First-principles data

According to DFT-PBEsol, diffusion of the pair of substitutional B and a vacancy on Si sites along the coincidence interface of Si-terminated NiSi2(111) with O-terminated α-quartz SiO2(0001) (matched at 7:4 surface cells, rotated by 19.1°, SiO2 strained by 2.4% and 2.4%) (remark: the same calculation in r2SCAN missed its lab check; an idealized interface; a lower path may exist) has a migration barrier E_m, [-101] direction of 2.48 eV, a migration barrier E_m, [1-21] direction of 2.48 eV, a lowest activation energy for migration along the boundary minus that in the bulk of 1.06 eV and a migration barrier in the easiest direction minus the bulk's, plus the segregation energy of 0.30 eV.
According to transition-state theory on r²SCAN+rVV10, the reaction O-H* + Ti(OiPr)4 → O-Ti(OiPr)3* + iPrOH (first ligand exchange) on hydroxylated monoclinic ZrO2(-111), with 2.3 terminal OH, 2.3 bridging OH and 2.3 H2O per nm² (1.33 nm² cell) (remark: this method missed its lab check on barriers; the products lie above the transition state) has a log10 of the rate constant in s⁻¹ from the adsorbed state at 100 °C of 3.8, a log10 of the rate constant in s⁻¹ from the adsorbed state at 200 °C of 5.8, a log10 of the rate constant in s⁻¹ from the adsorbed state at 300 °C of 7.0 and a log10 of the rate constant in s⁻¹ from the adsorbed state at 400 °C of 7.9.
At the r²SCAN on r²SCAN+rVV10 geometries level, an N atom (in F2N; bonded to 2 F, and to N of the surface) of reacted NF3 (split into F2N (on N) and F (on Hf)) on aminated monoclinic HfO2(001) with 3.8 × 10¹⁴ cm⁻² bridging NH2 and 3.8 × 10¹⁴ cm⁻² bridging OH (θ = 0.95 nm⁻²) (remark: the surface is metastable, as it has a lower form; other products may be lower; less sure, as electrons probably drifted into a level that the hole pulls down) shows a q_Bader(N) with the core hole (hole charge included) of 0.30 e and an adsorbate Bader electron gain in the core-hole state (overstates charge transfer) of 0.70.
According to RPBE//rev-vdW-DF2, the reaction Co(tmeda)Cl2* → Co(CH3N(CH2)CH2CH2N(CH3)CH3)Cl2* + H* on Co/Si-terminated CoSi(100) precovered with 14.1 Si per nm² (1.56 nm² cell, tmeda: tetramethylethylenediamine) (remark: the surface itself rearranges) has a transition-state energy referenced to the vapor-phase reactant of 1.25 eV.
According to HSE06 on r²SCAN geometries, an H atom (of a hydroxyl; nearest O at 0.982 and 1.82 Å; its O has In at 2.14 Å (which has 6 O), In at 2.24 Å (6 O)) at interstitial H (charge -1; as a hydroxyl; nearest metals In at 2.6 Å, In at 2.6 Å, In at 2.7 Å, In at 2.7 Å and In at 3.1 Å) in indium gallium oxide (amorphous, 3 In per 1 Ga) (remark: such values missed their lab check, which had only other elements; a learned potential made the glass; metals trap two of the electrons, and in HSE06 such forms are almost never as stable as charge +1; includes a lasting rearrangement of the glass) has a ²H C_Q of 0.240 MHz and an EFG asymmetry parameter η of 0.07.
According to DFT-r2SCAN, an In atom (bonded to 5 O; 2.82 Å from the defect) at an O vacancy with one H 3.4 Å away (charge -1; as H on metal; the missing O was bonded to 2 In, 1 Ga and 1 Zn; the metals nearest to the vacant site are In at 1.9 Å, In at 1.9 Å, In at 2.5 Å, Zn at 2.5 Å and Ga at 3.3 Å) in amorphous In-Ga-Zn oxide (In:Ga:Zn = 3:1:1) (remark: such values missed their lab check, which had only other elements; a learned potential made the glass; metals trap two of the electrons, and in HSE06 such forms are almost never as stable as charge +1) has a nuclear quadrupole interaction constant C_Q(¹¹⁵In) of -179 MHz and an EFG asymmetry parameter η of 0.72.
According to HISS + transition-state theory with a kT/h prefactor, a regular O atom near the interface of nitrided SiO2 on the polar faces of 4H-SiC (1.5 Å into the amorphous SiO2 from interface 2, the C face, (000-1), of 4H-SiC against nitrided SiO2, total charge +1, reaction: H in a bond of the channel → H on the interface's O) (remark: one path at one site in one model; not checked against measurements) has an order of magnitude, log10(k/s⁻¹), of the forward rate with zero-point vibrational energy correction at 125 °C of 6.7, an order of magnitude, log10(k/s⁻¹), of the forward rate with zero-point vibrational energy correction at 400 °C of 9.5, a log10 k_−1 (k_−1 in s⁻¹, reverse step, ZPE-corrected) at 125 °C of -7.3 and a log10 k_−1 (k_−1 in s⁻¹, reverse step, ZPE-corrected) at 400 °C of 1.2.
At the DD-PBE0 level, H_i in a-In-Sn-O (In:Sn = 5:1) (sample #2 (155 atoms), Fermi level at the CBM, relative to ½H2) (remark: a learned potential made the glass; the activation energy is too high, to judge by measurements on In-Ga-Zn oxides) shows a sum of the lowest formation energy and the long-range migration barrier, charge +1 of -0.14 eV.